optB88-vdW predicts that PtGeSe2Te2 [P-1] has a density of states within about 0.4 eV of the Fermi level of 0.429 states/eV per atom.
LDA predicts that Ta2Te3Se [No. 164] has a density of states within about 0.4 eV of the Fermi level of 0.544 states/eV per atom.
HSE06 gives Sr2Pt2Si5Ge [No. 38] a density of states within about 0.4 eV of the Fermi level of 0.254 states/eV per atom and an energy of mixing from SrPtGe3 and SrPtSi3 in the I4mm structure of 0.661 meV/atom.
PBEsol gives CoTi [P4/mmm] (on the lattice of CoMn) (remark: doubtful) a density of states within about 0.4 eV of the Fermi level of 1.213 states/eV per atom.
HSE06 predicts that WNbS2Te2 [No. 8] has a density of states within about 0.4 eV of the Fermi level of 0.377 states/eV per atom.
PBEsol gives tricopper germanide [No. 123] (on the lattice of Pd3Ge) a density of states within about 0.4 eV of the Fermi level of 0.358 states/eV per atom.
PBEsol gives CaSn2 [P21/m] a density of states within about 0.4 eV of the Fermi level of 0.542 states/eV per atom.
r2SCAN+D3(BJ) predicts that In7N3As3Sb [Imm2] (-2.4% uniaxial strain along [001]) has a density of states within about 0.4 eV of the Fermi level of 0.109 states/eV per atom, an energy relative to the unstrained cell of 1.626 meV/atom and a uniaxial stress, positive in tension of -0.873 GPa.